First-principles data

| crystal | symmetry | case | method | result |
|---|---|---|---|---|
| Mg4Ag5Sn | P4/mmm | (110) surface, 9.6 Å film | MVS | density of states within about 0.2 eV of the Fermi level 0.309 states/eV per atom |
| Nb4NiPt3 | Fmm2 | - | GGA-PBEsol | calculated band gap 0.0 eV |
| (101̄1)-oriented rhombohedral Pd₂PtTe₆ surface | R3̄, No. 148 | 11.3 Å thick layer | GGA-PBEsol | density of states within about 0.2 eV of the Fermi level 0.434 states/eV per atom |
| (001)-oriented orthorhombic Ga₄Sc₂La surface | Immm, No. 71 | 8.8 Å thick layer | GGA-PBEsol | surface energy 1.0 J/m² |